OH-terminated a-SiO2 with 5.5 HF/nm² adsorbed (rearranged structure) (1.45 nm² supercell) was studied in HSE06//r²SCAN+rVV10 (remark: a rebuilt layer, which a real surface needn't reach; one patch of a glass that a learned potential made), where its highest occupied level of the slab's upper half (relative to vacuum) equals -9.48 eV and its lowest unoccupied level of the slab's upper half (relative to vacuum) equals -1.89 eV.
Within r²SCAN+rVV10, hydroxylated β-Ga2O3(010) (terminal OH: 5.8 nm⁻², bridging OH: 5.8 nm⁻²) after 11.6 OH → Cl substitutions per nm² (1.37 nm² supercell) (remark: a rebuilt layer, which a real surface needn't reach) is found to have a highest occupied level of the slab's upper half (relative to vacuum) of -8.03 eV and a lowest unoccupied level of the slab's upper half (relative to vacuum) of -4.94 eV.
hydroxylated α-Al2O3(0001), with 15.3 bridging OH per nm², after adsorbing 5.8 HCl per nm² (1.37 nm² cell) was studied in HSE06//r²SCAN+rVV10, where its highest occupied level of the slab's upper half (relative to vacuum) equals -9.13 eV and its lowest unoccupied level of the slab's upper half (relative to vacuum) equals -1.91 eV.
the hydroxylated MgO(111) surface (13.1 bridging OH per nm²) after adsorption of 8.7 HF per nm² (0.92 nm² supercell) was studied in HSE06//r²SCAN+rVV10 (remark: a rebuilt layer, which a real surface needn't reach), where its highest occupied level of the slab's upper half (relative to vacuum) equals -7.98 eV.
the fluorinated (0001) face of wurtzite-structure ZnO bearing 5.6 fluorine bridges per square nanometer, plus 2 fluorine atoms in place of each of 1.8 oxygen atoms per square nanometer (1.08 nm² supercell) was studied in r²SCAN+rVV10 (remark: a rebuilt layer, which a real surface needn't reach; the polar slab has an unscreened field), where its highest occupied level of the slab's upper half (relative to vacuum) equals -7.16 eV and its lowest unoccupied level of the slab's upper half (relative to vacuum) equals -5.48 eV.
the rearranged hydroxylated hexagonal La2O3(0001) surface with OH groups, after substitution of Cl for 7.5 OH per nm² (1.20 nm² supercell) was studied in r²SCAN+rVV10 (remark: a rebuilt layer, which a real surface needn't reach), where its highest occupied level of the slab's upper half (relative to vacuum) equals -7.56 eV and its lowest unoccupied level of the slab's upper half (relative to vacuum) equals -3.70 eV.
S-substituted amorphous HfO2 (2.5 O/nm² replaced, initially bare surface) (1.20 nm² supercell) was studied in HSE06//r²SCAN+rVV10 (remark: a rebuilt layer, which a real surface needn't reach; one patch of a glass that a learned potential made), where its highest occupied level of the slab's upper half (relative to vacuum) equals -7.05 eV and its lowest unoccupied level of the slab's upper half (relative to vacuum) equals -2.74 eV.
Within HSE06//r²SCAN+rVV10, the (111) surface of cubic bixbyite Y2O3, initially clean, following adsorption of 9.3 HCl nm⁻² (1.94 nm² supercell) (remark: a rebuilt layer, which a real surface needn't reach) is found to have a highest occupied level of the slab's upper half (relative to vacuum) of -8.37 eV and a lowest unoccupied level of the slab's upper half (relative to vacuum) of -2.83 eV.